Computed values

HISS gives interstitial O near the interface of HfO2 on GaN(0001) (5.4 Å into the GaN from interface 2, the N face, (000-1), of GaN against HfO2, bonded to 4 Ga at charge +2, bonded to 2 Ga + 1 N at charge 0) (remark: one site in one model; includes a wider rearrangement of the stack; the defect moves or rebonds away from this site; the same calculation in HSE06 missed its lab check) an effective Hubbard correlation energy U of the defect at charge +1 of -0.11 eV.
HSE06 hybrid DFT gives Y on Al's site next to interstitial H in wurtzite AlN in P63mc (charge 0, spin 1/2, about Cs symmetry, nucleus: Y with 1 H at 2.15 Å and 5 N at 2.16 to 2.90 Å, part of the defect, 2.15 Å from the atom with the most spin) (remark: this charge is never the stable one) a spin density integrated over the atom's Voronoi cell of 0.019 electrons, a spin-up minus spin-down s occupation in the atom's PAW sphere of -0.002 electrons, a p-projected spin magnetization within the atom's PAW sphere of 0.028 electrons, an integrated d spin density inside the atomic PAW sphere of 0.021 electrons and an atomic f spin population ρf (PAW sphere) of 0.014 electrons.